Calculated properties

We ran DFT-HSE06 on I substituting for Te (next to 1 Pd, 2 Pt and 1 Se) in PtPdTe2Se2 [Pc] (1 in 8) and found that its calculated energy of the lowest unoccupied state relative to the highest occupied state is 0.000 eV.